Calculated properties

With r²SCAN+rVV10 with HSE06 band edges, we obtain for tellurium-site nitrogen in LaBi3Te6 [P2_1/m, no. 11] (site 2e at 0.97 0.25 0.11) an E(0/−) - E_VBM of 0.01 eV and an E_CBM - E(0/−) of 1.12 eV. With HSE06 hybrid DFT, we obtain for a vacant tantalum site in In2Ta3Cl9 [C2/m, no. 12] (site 8j at 0.13 0.4 0.14) (remark: further charges may be stable) an E(0/−) - E_VBM of 0.42 eV, an E_CBM - E(0/−) of 1.25 eV, an E(−/2−) - E_VBM of 0.77 eV, an E_CBM - E(−/2−) of 0.90 eV, an E(2−/3−) - E_VBM of 1.61 eV and an E_CBM - E(2−/3−) of 0.06 eV. With HSE06 hybrid DFT, we obtain for Ge on As's site in CaGa2As2 [R-3m] an E(0/−) - E_VBM of 0.00 eV and an E_CBM - E(0/−) of 0.40 eV. Calculations on a hafnium interstitial in Hf2ON2 [P1, no. 1] with r²SCAN with HSE06 band edges (remark: further charges may be stable) yield an E(3−/4−) - E_VBM of 3.12 eV and an E_CBM - E(3−/4−) of 0.04 eV. With HSE06 hybrid DFT, we obtain for Hf on In's site next to W on In's site in InGaZnO4 [P2/m] (an ordered alloy) an E(3+/2+) - E_VBM of 2.38 eV and an E_CBM - E(3+/2+) of 0.60 eV. Calculations on lanthanum-site magnesium in La2Si2O7 [C2/m, no. 12] with DD-RSH-CAM (remark: further charges may be stable) yield an E(0/−) - E_VBM of 2.54 eV and an E_CBM - E(0/−) of 5.60 eV. With HSE06 hybrid DFT, we obtain for a vacant magnesium site in corundum-type Mg4Nb2O9 (site 4d at 1/3 2/3 0.02) an E(2+/+) - E_VBM of 0.74 eV and an E_CBM - E(2+/+) of 4.53 eV. With r²SCAN with HSE06 band edges, we obtain for tantalum-site titanium in Ba2LaTaO6 [C2/m, no. 12] an E(−/2−) - E_VBM of 5.00 eV and an E_CBM - E(−/2−) of 0.10 eV. Calculations on a vacant yttrium site in YSi3N5 [P2_12_12_1, no. 19] with r²SCAN with HSE06 band edges yield an E(2−/3−) - E_VBM of 2.05 eV and an E_CBM - E(2−/3−) of 3.09 eV. Calculations on Se on As's site in TaRuAs [F-43m] with HSE06 hybrid DFT yield an E(+/0) - E_VBM of 1.33 eV and an E_CBM - E(+/0) of 0.00 eV. Calculations on antisite tellurium on the zinc sublattice in ZnBeTe2 [Pmn2_1, no. 31] with HSE06 hybrid DFT yield an E(−/2−) - E_VBM of 1.66 eV and an E_CBM - E(−/2−) of 0.97 eV. With r²SCAN with HSE06 band edges, we obtain for titanium-site chromium in Ba2Ti4O9F2 [C2/m, no. 12] (site 4i at 0.17 0 0.23) (remark: further charges may be stable) an E(2+/+) - E_VBM of 1.32 eV, an E_CBM - E(2+/+) of 2.79 eV, an E(+/0) - E_VBM of 1.97 eV, an E_CBM - E(+/0) of 2.14 eV, an E(0/−) - E_VBM of 2.29 eV and an E_CBM - E(0/−) of 1.82 eV. With r²SCAN with HSE06 band edges, we obtain for a vacant fluorine site in BaMgF4 [Cmc2_1, no. 36] (site 4a at 0 0.48 0.35) an E(+/0) - E_VBM of 7.64 eV, an E_CBM - E(+/0) of 1.67 eV, an E(0/−) - E_VBM of 7.95 eV and an E_CBM - E(0/−) of 1.36 eV. Calculations on S on O's site in magnesite (MgCO3) [R-3c] with r²SCAN with HSE06 band edges (remark: further charges may be stable) yield an E(2+/+) - E_VBM of 0.98 eV, an E_CBM - E(2+/+) of 6.18 eV, an E(+/0) - E_VBM of 1.74 eV and an E_CBM - E(+/0) of 5.42 eV. Calculations on a vacant oxygen site neighboring aluminum-site magnesium in alpha-Al2O3 with HSE06 hybrid DFT (remark: at or just beyond a band edge in HSE06) yield an E(−/3−) - E_VBM of 8.36 eV and an E_CBM - E(−/3−) of -0.25 eV. With PBE0, we obtain for oxygen-site nitrogen in hexagonal La2O3 [P-3m1, no. 164] (remark: the host may rearrange around N_O(+7); N_O(+7) may not be converged; the host may rearrange around N_O(+5); N_O(+5) may not be converged) an E(7+/5+) - E_VBM of 0.96 eV.